{"formula": "Pb6S2Se3Te", "sg": "Pm", "case": "Ag substituting for Pb (site 5 of 6), 1 in 12", "xc": "vdW-DF-C09", "remark": "doubtful: it includes the strain energy of another functional's geometry", "ΔE_sub [eV]": 1.9}
{"formula": "cubic V6IrNi", "sg": "#200", "case": "cobalt-for-nickel substitution, sublattice concentration 1/4", "xc": "r2SCAN meta-GGA", "ΔE_sub [eV]": 0.0}
{"formula": "cubic InGa2", "sg": "#227", "case": "lead-for-indium substitution, sublattice concentration 1/8", "xc": "r2SCAN+rVV10", "ΔE_sub [eV]": 0.0}
{"formula": "rhombohedral Bi3Se4", "sg": "#166", "case": "magnesium-for-bismuth substitution (site 1 of 2), sublattice concentration 1/12", "xc": "rVV10", "ΔE_sub [eV]": -1.9}
{"formula": "orthorhombic Zr5Ge3", "sg": "#69", "case": "silicon-for-germanium substitution (9-fold site), sublattice concentration 1/12", "xc": "r2SCAN meta-GGA", "ΔE_sub [eV]": -0.1}
{"formula": "Heusler TiPd2Al", "case": "molybdenum-for-titanium substitution, sublattice concentration 1/8", "xc": "r2SCAN meta-GGA", "ΔE_sub [eV]": 2.4}
{"formula": "monoclinic Ba4Ga2O", "sg": "#11", "case": "aluminum-for-gallium substitution (7-fold site), sublattice concentration 1/8", "xc": "PET-OMat-S (machine-learned potential)", "ΔE_sub [eV]": 0.5}
{"formula": "monoclinic NbMo3S7Se", "sg": "#6", "case": "chromium-for-molybdenum substitution (next to 6 S), sublattice concentration 1/6", "xc": "PET-OMat-S (machine-learned potential)", "remark": "doubtful: it includes the strain energy of another functional's geometry", "ΔE_sub [eV]": 0.8}
{"formula": "Sc2Hf2Ir3", "sg": "R-3m", "case": "Pd substituting for Ir (11-fold site), 1 in 21", "xc": "r2SCAN meta-GGA", "ΔE_sub [eV]": 0.9}
{"formula": "hexagonal BaMgAu", "sg": "#187", "case": "strontium-for-barium substitution, sublattice concentration 1/8", "xc": "r2SCAN meta-GGA", "ΔE_sub [eV]": -0.1}
{"formula": "Ga4P3As", "sg": "Cmc21", "case": "Ge substituting for As, 1 in 4", "xc": "DFT-LDA", "remark": "doubtful: it includes the strain energy of another functional's geometry", "ΔE_sub [eV]": 1.3}
{"formula": "tetragonal YC2", "sg": "I4/mmm", "case": "P substituting for C, 1 in 16", "xc": "r2SCAN meta-GGA", "ΔE_sub [eV]": 0.7}
{"formula": "monoclinic Cd4Hg3S5Se2", "sg": "#8", "case": "iodine-for-selenium substitution (next to 3 Cd and 1 Hg), sublattice concentration 1/6", "xc": "r2SCAN+SOC", "remark": "doubtful: it includes the strain energy of another functional's geometry", "ΔE_sub [eV]": 0.6}
{"formula": "hexagonal Zr5GeSb3", "sg": "#193", "case": "aluminum-for-germanium substitution, sublattice concentration 1/4", "xc": "r2SCAN meta-GGA", "ΔE_sub [eV]": 0.7}
{"formula": "hexagonal Zr3Ta2Ge3", "sg": "#193", "case": "yttrium-for-zirconium substitution, sublattice concentration 1/12", "xc": "MACE-MPA-0 (machine-learned potential)", "ΔE_sub [eV]": 0.4}
{"formula": "pyrite-type MgSe2", "sg": "#205", "case": "iodine-for-selenium substitution, sublattice concentration 1/16", "xc": "MACE-MPA-0 (machine-learned potential)", "ΔE_sub [eV]": 0.5}
{"formula": "chalcopyrite ZnSnAs2", "case": "gold-for-zinc substitution, sublattice concentration 1/8", "xc": "HSE06 hybrid DFT", "remark": "doubtful: it includes the strain energy of another functional's geometry", "ΔE_sub [eV]": 1.4}
{"formula": "orthorhombic CaCu2O3", "sg": "#59", "case": "niobium-for-calcium substitution, sublattice concentration 1/8", "xc": "DFT (PBEsol)", "remark": "doubtful: two programs disagree under PBEsol", "ΔE_sub [eV]": 0.0}
{"formula": "tetragonal Au5Ag4Al", "sg": "#123", "case": "mercury-for-aluminum substitution, sublattice concentration 1/4", "xc": "r2SCAN meta-GGA", "ΔE_sub [eV]": 1.5}
{"formula": "monoclinic Y3Sc5N8", "sg": "#8", "case": "arsenic-for-nitrogen substitution (site 4 of 8), sublattice concentration 1/16", "xc": "vdW-DF3-opt1", "remark": "doubtful: it includes the strain energy of another functional's geometry", "ΔE_sub [eV]": 4.3}
{"formula": "rhombohedral MoB2", "case": "zirconium-for-molybdenum substitution, sublattice concentration 1/8", "xc": "HSE06 hybrid DFT", "remark": "doubtful: it includes the strain energy of another functional's geometry", "ΔE_sub [eV]": -0.6}
{"formula": "orthorhombic SrAl2Te4", "sg": "#66", "case": "germanium-for-aluminum substitution, sublattice concentration 1/8", "xc": "PET-MAD-S 1.6+D3(BJ) (machine-learned potential)", "ΔE_sub [eV]": 1.7}
{"formula": "orthorhombic TlSnBr3", "sg": "#63", "case": "sulfur-for-bromine substitution (4-fold site), sublattice concentration 1/18", "xc": "r2SCAN meta-GGA", "remark": "doubtful", "ΔE_sub [eV]": 1.4}
{"formula": "monoclinic RuAgO4", "sg": "#15", "case": "manganese-for-ruthenium substitution, sublattice concentration 1/4", "xc": "DFT (PBEsol)", "ΔE_sub [eV]": -2.3}